| Compound | Space group | Case | Method | Remark | Result |
|---|---|---|---|---|---|
| bixbyite yttrium oxide | - | vacancy-Zr pair (V_Y–Zr_Y) | r2SCAN | at or just beyond a band edge in HSE06 | (2-/3-) CTL above the VBM 5.01 eV |
| Ca4MgN | Cmcm, #63 | - | r²SCAN+rVV10 | - | magnetic moment 0.05 μB per atom |
| BiSnBS4 | P21, #4 | substitutional Be impurity at the B site (Be_B), at the allowed chemical potentials that minimize its formation energy | r²SCAN+rVV10 with HSE06 band edges | further charges may be stable | defect formation energy ΔH_D,q (q = +1, E_F = E_V) 1.13 eV; defect formation energy ΔH_D,q (q = -1, E_F = E_V) 2.03 eV |
| strontium fluoride | - | V_F migration, fluorite-type, charge state +1 | HSE06 | - | migration barrier for a nearest-neighbor hop of 2.90 Å 0.32 eV |
| CsAgHfTe3 | P21/m, #11 | substitutional Sr impurity at the Ag site (Sr_Ag) | DD-RSH-CAM | - | (+/0) CTL above the VBM 0.92 eV; (+/0) CTL below the CBM 0.05 eV |
| ZrNiCu | Cmcm, #63 | neutral Cu monovacancy (V_Cu), Cu-rich | r2SCAN | - | formation energy before geometry optimization 1.64 eV; net moment change 0.0 μB |
| SrMg3TiN4 | I41/a, #88 | Ti monovacancy (V_Ti) | r²SCAN with HSE06 band edges | - | number of unpaired electrons (q = +4) 0.00; number of unpaired electrons (q = +3) 1; number of unpaired electrons (q = +2) 0.00; number of unpaired electrons (q = +1) 1; number of unpaired electrons (q = 0) 0.00; number of unpaired electrons (q = -1) 3 |
| UFe2Si2(103) surface | I4/mmm, #139 | terminated by Fe over Si | r2SCAN | - | Fe magnetic moment (topmost sites, within atomic spheres) 2.47 μB; U magnetic moment (topmost sites, within atomic spheres) 2.28 μB |